[Fe(C₂H₃O₂)(OH)(H₂O)₄] species in an aqueous medium, octahedral, quintet, ligand bound by 1 carboxyl O; ligand, in any protonation state: acetate by B3LYP-D4/C-PCM with no outer waters → Fe–O_carboxyl bond distance 2.098 angstrom, Fe–OH distance 1.955 angstrom, length of the shortest Fe–OH₂ bond 2.246 angstrom, longest Fe–water bond distance 2.299 angstrom